Crystal & Case & Method & Remark & Log10 of the uptake rate on TiN(100) over that on Al2O3 (150 °C) \\
\hline
bare TiN(100) versus amorphous Al2O3 with 7.2 OH per nm² & initial uptake of bis(tert-butylimido)bis(dimethylamido)molybdenum after the inhibitor aniline (100 Pa; a layer with a one-molecule gap in each cell wherever it stays), precursor at 10 Pa & transition-state theory on r2SCAN+rVV10 (no better than guessing on published processes) & this method missed its lab check on sticking probabilities; first steps on ideal surfaces, not a film's selectivity; one patch of a glass that a learned potential made; the slab has a lower form; this approach missed its lab check on selectivity; uptake on TiN(100) is rough & -25.0 \\